First-principles data

We ran SevenNet-0 (machine-learned potential) on AuInTe4 (C2/m, #12) and found that its formation energy per atom is -0.18 eV per atom.
We ran PET-OMAD-S (machine-learned potential) on Al4Au3Ca2Pt3 (Cmmm, #65) (remark: doubtful: the cell and its end members may not have kept one structure) and found that its ΔE_mix vs. P6/mmm CaPt3Al2 and P6/mmm CaAu3Al2 is 18.10 meV atom⁻¹.
When ordered Sn0.5Si0.5Pb (R3m, #160) is calculated with LDA, the DOS within ~0.4 eV of EF is 0.182 states/eV per atom.
We ran PBEsol on ordered CdS0.2Se0.8 (R3m, #160) and found that its formation energy per atom is -0.58 eV per atom.